{"compound": "cesium metatantalate (CsTaO3)", "space_group": "Pbcm", "method": "PBE0", "theoretical E_g^dir [eV]": 6.60, "crystal density [g/cm^3]": 5.53, "energy relative to the most stable decomposition products [meV/atom]": 154}
{"compound": "Ti5Cr4GeO18", "space_group": "P1", "method": "r2SCANh", "theoretical E_g^dir [eV]": 2.84, "theoretical fundamental gap including spin–orbit effects [eV]": 2.75, "crystal density [g/cm^3]": 4.76, "energy relative to the most stable decomposition products [meV/atom]": 29}
{"compound": "diantimony trisulfide (Sb2S3)", "space_group": "Pnma", "method": "HSE06+D3", "theoretical E_g^dir [eV]": 1.68, "crystal density [g/cm^3]": 4.91, "experimental value": "smallest direct gap 1.72 eV (single crystal, optical absorption), density 4.64 g/cm³ (orthorhombic)"}
{"compound": "ilmenite-type lithium metaarsenate", "method": "r2SCAN+U", "theoretical E_g^dir [eV]": 4.81}
{"compound": "Si3H4", "space_group": "I-42d", "method": "HSE", "theoretical E_g^dir [eV]": 4.39}
{"compound": "Pb8CdCs6", "space_group": "Pa-3", "method": "HSE", "theoretical E_g^dir [eV]": 1.46, "theoretical fundamental gap including spin–orbit effects [eV]": 1.24}
{"compound": "GaAlB2O6", "space_group": "P2/c", "method": "HSE", "theoretical E_g^dir [eV]": 7.05}
{"compound": "KScVO4F", "space_group": "Pna21", "method": "HSE", "theoretical E_g^dir [eV]": 5.09}
{"compound": "Be2La4SrBaO10", "space_group": "P21", "method": "HSE", "theoretical E_g^dir [eV]": 5.29}
{"compound": "ScLiS2", "space_group": "P63mc", "method": "r2SCAN+rVV10", "theoretical E_g^dir [eV]": 2.89}
{"compound": "Zn7Al2Br4O14H14Cl2F4", "space_group": "P-1", "method": "HSE", "theoretical E_g^dir [eV]": 3.01, "theoretical fundamental gap including spin–orbit effects [eV]": 2.95}
{"compound": "ZrMg4N4", "space_group": "P-1", "method": "HSE", "theoretical E_g^dir [eV]": 2.56, "crystal density [g/cm^3]": 3.54, "energy relative to the most stable decomposition products [meV/atom]": 117}
{"compound": "Tc2ThH6", "space_group": "Pnma", "method": "HSE", "theoretical E_g^dir [eV]": 0.44, "crystal density [g/cm^3]": 9.41}
{"compound": "TlCs3I4", "space_group": "Im-3m", "method": "HSE", "theoretical E_g^dir [eV]": 3.78, "theoretical fundamental gap including spin–orbit effects [eV]": 2.85}
{"compound": "Sn4CaTe5", "space_group": "Cmmm", "method": "HSE", "theoretical E_g^dir [eV]": 0.68}
{"compound": "Zn4Si8O17(BO3)2", "space_group": "P1", "method": "HSE", "theoretical E_g^dir [eV]": 5.87}
{"compound": "Nb3HfO6", "space_group": "R-3", "method": "HSE", "theoretical E_g^dir [eV]": 2.27, "theoretical fundamental gap including spin–orbit effects [eV]": 2.03, "crystal density [g/cm^3]": 6.63, "energy relative to the most stable decomposition products [meV/atom]": -40}
{"compound": "SnRa2", "space_group": "Fm-3m", "method": "r²SCAN", "theoretical E_g^dir [eV]": 0.34}
{"compound": "NiCs3O3", "space_group": "P-1", "method": "r2SCAN+U", "theoretical E_g^dir [eV]": 1.64, "theoretical fundamental gap including spin–orbit effects [eV]": 1.58}
{"compound": "Ga6GeAs4Te5", "space_group": "Imm2", "method": "r²SCAN", "theoretical E_g^dir [eV]": 0.68}
{"compound": "HfOSe", "space_group": "P213", "method": "HSE", "theoretical E_g^dir [eV]": 4.14, "theoretical fundamental gap including spin–orbit effects [eV]": 3.17}
{"compound": "silicon monotelluride (SiTe)", "space_group": "P213", "method": "HSE", "theoretical E_g^dir [eV]": 0.59}
{"compound": "RhAcLa2O7", "space_group": "Cmcm", "method": "HSE", "theoretical E_g^dir [eV]": 1.21}
{"compound": "WB6O12", "space_group": "R-3", "method": "HSE", "theoretical E_g^dir [eV]": 4.86}